First-principles data

perovskite-type LaScO3, (001) film at +2% biaxial strain, space group P21/m, pseudocubic axes a ≤ b by LDA (remark: not checked against measurements) => cell length a 4.073 Å, unit-cell edge length b 4.073 Å, unit cell parameter c 3.937 Å, V/Z 65.29 Å^3, mean bridging-anion bond angle between neighbouring octahedra 148.0 deg, maximum angular distortion of the unit cell from 90° 1.3 deg
Lu-doped wurtzite GaN with Lu on 4.17% of cation sites, stress-free, one quasi-random Ga46Lu2N48 cell, single domain by LDA (remark: the same calculation in r2SCAN+rVV10 missed its lab check) => piezoelectric strain constant d33 3.3 pm/V, piezoelectric strain constant d31 -1.7 pm/V, piezoelectric strain constant d15 -3.5 pm/V, piezoelectric strain coefficient d33,f of a laterally clamped film, along c 2.35 pm/V
CO_ads → C_ads + O_ads on Mo(110) (O precoverage 10.7 nm⁻²), 1.12 nm² cell by harmonic transition-state theory on optB88-vdW//rev-vdW-DF2 (remark: the same calculation in rev-vdW-DF2 missed its lab check on clean surfaces' barriers; the layer has a lower arrangement that the search missed; the layer rearranges into a higher form than its reference, and a lower one may exist; any barrier to entering the layer is left out) => log10 of the reactive sticking coefficient at 300 °C, neglecting site blocking by the layer -0.9
*CH2CNH → *CHCNH + *H over Rh(111) by harmonic transition-state theory on r2SCAN+rVV10//rev-vdW-DF2 (remark: the same calculation in rev-vdW-DF2 missed its lab check on barriers; the slab's lower magnetic state isn't used) => base-10 logarithm of the forward reaction rate constant in s⁻¹ at 200 °C 7.0, base-10 logarithm of the forward reaction rate constant in s⁻¹ at 300 °C 8.1, base-10 logarithm of the forward reaction rate constant in s⁻¹ at 400 °C 8.9, log10 of the reverse rate coefficient in s⁻¹ per surface site at 300 °C, for unit coverages of the reacting species 7.6, log10 of the reaction probability per gas-surface collision at 300 °C 0.0
reaction Al(C2H5)2(Cp)* → Al(C2H5)2* + (Cp)* on Al/Ni-terminated NiAl(110) by RPBE//rev-vdW-DF2 (remark: this method puts whole depositions too far uphill) => reaction energy for separately adsorbed reactants and products -0.47 eV
single adatom of Ru on Co(0001) with one quarter of its top-layer sites taken by Si by r2SCAN+rVV10 (remark: this method missed its lab check on metal adatoms; the added element's arrangement is assumed) => E_ads (vs. isolated atom, negative = bound) -4.433 eV
the second transition state in the aqueous cleavage of the Si-Si bond of Si(OH)F2-SiH3 (a cluster model of silicon) by F⁻, 3 further explicit waters, etchant at 1 mol/L, associative path; at this point: Si-Si breaks by B3LYP-D4/C-PCM => distance between the central Si and the leaving Si 3.310 Å, imaginary frequency magnitude 130 cm⁻¹
(331) twin boundary of C54-structured TiSi2, with a the shortest axis and c the longest by PBEsol + Landauer transport (remark: the same calculation in r2SCAN missed its lab check on pure metals' clean boundaries) => resistance-area product 1.90 fΩ m², average electron reflection coefficient 55.3 %, Landauer conductance per unit area 0.2911 ×10¹⁵ S/m²
the gas-phase protolysis TaCl5 + N2H4 → Ta(NH2NH)Cl4 + HCl by transition-state theory with Eckart tunneling on r2SCAN-D4//ωB97X-D3(BJ) (remark: the same calculation in ωB97M-V missed its lab check on rates; overstated, as the saddle lies below the reactants) => log10 of the high-pressure-limit rate constant (cm³ molecule⁻¹ s⁻¹) at 100 °C -14.0, log10 of the high-pressure-limit rate constant (cm³ molecule⁻¹ s⁻¹) at 200 °C -14.2, log10 of the high-pressure-limit rate constant (cm³ molecule⁻¹ s⁻¹) at 300 °C -14.4, log10 of the high-pressure-limit rate constant (cm³ molecule⁻¹ s⁻¹) at 400 °C -14.5
gas-phase dissociative ionization e⁻ + V(O)Me → VO⁺ + CH3 + 2 e⁻ by CCSD(T)//ωB97X-D3(BJ) (remark: not checked against measurements; some of this molecule's thresholds have a large triples correction) => thermochemical reaction threshold ΔE(0 K) 9.65 eV
gas-phase reaction SiH3Me + NH3 → SiH2Me(NH2) + H2 by transition-state theory on r2SCAN-D4//PBE0-D3(BJ) (remark: not checked against measurements; the barrier from the reactants' complex may be much higher) => log10 k_eff (s⁻¹) per molecule at 100 Pa co-reactant pressure and 200 °C -13.9, log10 k_eff (s⁻¹) per molecule at 100 Pa co-reactant pressure and 300 °C -10.9, log10 k_eff (s⁻¹) per molecule at 100 Pa co-reactant pressure and 400 °C -8.7
β-phase Ga2O3 (C2/m) at a doping level of 3.2×10²¹ cm⁻³ (F substituting for 5.56% of the O atoms), periodic array of neutral dopants, site beside 3 Ga (1 of them tetrahedral), at the undoped r2SCAN lattice, site symmetry m, no spin-orbit coupling by HSE06 on r2SCAN geometries (remark: not checked against measurements; another form is close in energy, and other methods may prefer it) => Fermi energy referenced to the CBM (RBA, dopant-free host, same electron density) 1.933 eV, g(EF) of the undoped host in the rigid-band model at equal electron concentration 3.4e+21 per eV per cm³
H atom elimination from BH2(CF3) upon gas-phase electron capture to leave the BH(CF3)⁻ anion by ωB97M-V//ωB97X-D3(BJ) (remark: not checked against measurements; a ground state's spin is unsure) => thermochemical reaction threshold ΔE(0 K) 3.41 eV
CoSi2 (Fm-3m), Mo on Si's site by RPBE + defect scattering theory (remark: not checked against measurements) => residual resistivity per atomic percent in the dilute limit 13.9 μΩ cm per at.%
a-In-Ga-Zn-O (In:Ga:Zn = 2:1:1) containing an O_i defect, at a site where it rests at charge 0 as a peroxide ion, with O bonded to In at 2.25 Å, In at 2.38 Å, In at 2.43 Å, and O bonded to In at 2.27 Å, Ga at 2.34 Å, In at 2.47 Å by r²SCAN (remark: a learned potential made the glass; not checked against measurements, and a related check on crystals missed; one site in one model; includes a lasting rearrangement of the glass) => (0/2-) defect level above the top of the valence band 0.71 eV
amorphous InGaZnO4 with a low mass density of 5.24 g cm⁻³, O atom (bonded to 1 In, 1 Ga and 1 Zn at 1.79 to 2.14 Å), defect-free, quenched sample 8 by LAK on r2SCAN geometries (remark: such values missed their lab check; a learned potential made the glass) => ¹⁷O quadrupolar coupling constant C_Q 3.62 MHz
SiOCH, modeled as methylated amorphous SiO2 with 2.8 Si-CH3 and 1.4 OH per nm², reaction C5H15N2OSi* + H* → C5H16N2OSi at a full inhibitor layer of tris(dimethylamino)(methyl)silane (bound by SiMe(NMe2)3 + H* → SiC5H15N2* + C2H7N; 0.7 per nm²), 1.45 nm² cell by optB88-vdW//r2SCAN+rVV10 (remark: r2SCAN+rVV10 missed its lab check on layers' densities and losses; a higher saddle may lie on the way; from a constrained structure, not a true saddle; one patch of a glass that a learned potential made; the saddle may be that of another motion; the slab may have a lower form) => activation energy (E_act) 5.79 eV
Si4O5N2 on Si(001), Si atom (bonded to 2 O at 1.63 to 1.64 Å, 1 N at 1.72 Å and 1 Si at 2.34 Å; 4.4 Å from the defect's centre; 0.9 Å into the amorphous Si4O5N2 from the interface) at interstitial H (charge -1; 1.4 Å into the Si from the interface) in a stack by PBEsol ΔSCF on HSE06 geometries (remark: atoms' shifts narrowly missed their lab check; one small model of the interface; the frozen core made Si's shifts 12% too large in test molecules; includes this model's interface dipole) => Si 2p CLS vs. the average BE inside defect-free Si 1.46 eV, initial-state component of the Si 2p binding-energy shift, referenced to the average peak position inside the pristine silicon 0.32 eV, final-state relaxation part of the Si 2p chemical shift vs. the average line inside defect-free silicon 1.14 eV
dissociation of adsorbed CH2NH into adsorbed CH2N and an adsorbed H atom on Si-terminated PtSi(011) (axes b < a < c) by r2SCAN+rVV10//rev-vdW-DF2 (remark: not checked against measurements) => reaction energy for separately adsorbed reactants and products 0.21 eV
wurtzite OZn, Sc replacing Zn, charge +1, no free-carrier scattering, averaged over directions by PBEsol (partly with r2SCAN force constants) + T-matrix and Boltzmann transport (remark: the same calculation in r2SCAN missed its lab check on dopants that give free carriers; the defect's scattering is probably a little low) => defect concentration for a 10% reduction in lattice thermal conductivity at room temperature 7.5e+19 cm^-3
the asymmetric 48.2° grain boundary (5 -7 1)/(-1 -1 1) (Σ15) in L12 Ni3Si by LAK + Landauer transport (remark: the same calculation in r2SCAN missed its lab check on pure metals' clean boundaries; a form of nearly equal energy has another resistance) => resistance-area product 8.86 fΩ m², electron reflection coefficient R (mean), (5 -7 1) side incidence 75.5 %, electron reflection coefficient R (mean), (-1 -1 1) side incidence 75.7 %, Landauer conductance per unit area 0.08530 ×10¹⁵ S/m²
diamond-cubic Ge (Fd-3m), Si on Ge's site, neutral, 1e20 defects/cm³ by HSE06 (partly with r2SCAN force constants) + T-matrix and Boltzmann transport (remark: the same calculation in r2SCAN missed its lab check) => ⟨τph-def⁻¹⟩ at 0.5 THz (mass difference only) 0.0039 ns⁻¹, ⟨τph-def⁻¹⟩ at 1 THz (mass difference only) 0.064 ns⁻¹, ⟨τph-def⁻¹⟩ at 1.5 THz (mass difference only) 0.38 ns⁻¹, ⟨τph-def⁻¹⟩ at 2 THz (mass difference only) 2.4 ns⁻¹, ⟨τph-def⁻¹⟩ at 3 THz (mass difference only) 15 ns⁻¹, ⟨τph-def⁻¹⟩ at 4 THz (mass difference only) 21 ns⁻¹
the gas-phase dissociative electron attachment e⁻ + Rh(C5Me5)(CO) → Rh(CO)⁻ + C5Me5 by PBE0-D3(BJ)//ωB97X-D3(BJ) (remark: not checked against measurements; a ground state's spin is unsure) => thermochemical reaction threshold ΔE(0 K) 1.66 eV
gas-phase silylation Ir(acac)(CO)2 + SiHCl3 → Ir(SiCl3)(CO)2 + Hacac, Hacac: acetylacetone (enol), acac: acetylacetonate by PBE0-D3(BJ)//ωB97X-D3(BJ) (remark: not checked against measurements) => enthalpy change at 298 K from the separated reactants to the singlet activated complex of step 1 of 2 49.3 kJ/mol